DFT results

In3Ga2AlN6 in P3m1 / DFT (PBEsol) / V/N: 13 A^3/atom
CdZnSeTe in R3m, point defect Sb_{Zn}, substitution level 1/7 / r2SCAN meta-GGA (remark: doubtful: the moment doesn't fit the electron count, so bands are partly filled on this k-mesh) / total spin moment per cell: 0.748 μ_B / largest local magnetic moment (spin contribution): 0.194 μ_B
MgZn5O6(10-10) surface in P31m, 14.6 Å thin film / DFT (PBEsol) / mean nearest-neighbour (NN) spacing: 1.940 Å / z_max − z_min of the slab's atomic positions: 13.02 Å / shortest interatomic distance: 1.858 Å
Y2O3, (0001) film, about 10 Å thick / RPBE / ionisation energy: 3.4 eV